Calculated properties

intermetallic Nb<sub>2</sub>VMo (No. 216) / vdW-DF3-opt2 / D(E) averaged from about 0.4 eV below to about 0.4 eV above E<sub>F</sub> 1.198 states/eV per atom
intermetallic Au<sub>3</sub>Ag<sub>7</sub>Sn (No. 156), neutral vacant Ag site (next to 8 Ag, 2 Au and 1 Sn), 33 atoms/cell / HSE06 / D(E) averaged from about 0.4 eV below to about 0.4 eV above E<sub>F</sub> 0.249 states/eV per atom
yttrium hafnium phosphide (Y<sub>2</sub>HfP<sub>3</sub>) (No. 139), (110) face, film 13.6 angstroms in thickness / SevenNet-l3i5 (machine-learned potential) / E<sub>surf</sub> 0.64 J/m²
ordered Hg<sub>0.5</sub>Zn<sub>0.5</sub>O (No. 166) / HSE06 / electron effective mass m* 0.36 mₑ
Ag2In2Sn (P4/mbm), (100) surface, 8.2 Å film / PBEsol (remark: doubtful) / D(E) averaged from about 0.2 eV below to about 0.2 eV above E<sub>F</sub> 0.443 states/eV per atom
Ga<sub>5</sub>AlP<sub>4</sub>As<sub>2</sub> (No. 8) / r2SCAN / E<sub>form</sub> -0.53 eV per atom
AlB2-type ZrB2 (P6/mmm), Sb substituting for Zr, 12.5% Sb / r2SCAN / D(E) averaged from about 0.4 eV below to about 0.4 eV above E<sub>F</sub> 0.161 states/eV per atom
hafnium platinum nickel silicide (HfPt<sub>2</sub>NiSi<sub>4</sub>) (No. 6), neutral vacant Pt site (10-fold site), 32 atoms/cell / LDA / D(E) averaged from about 0.4 eV below to about 0.4 eV above E<sub>F</sub> 0.376 states/eV per atom